First-principles data

[r²SCAN with HSE06 band edges] Cs3B6H12Se4Br (P63mc), Si on B's site, site 6c at 0.44 0.56 0.67, in equilibrium with the phases into which the crystal would decompose: ΔEf(q = +1) with the Fermi energy at the VBM = -0.04 eV, ΔEf(q = 0) with the Fermi energy at the VBM = 3.25 eV, ΔEf(q = -1) with the Fermi energy at the VBM = 6.26 eV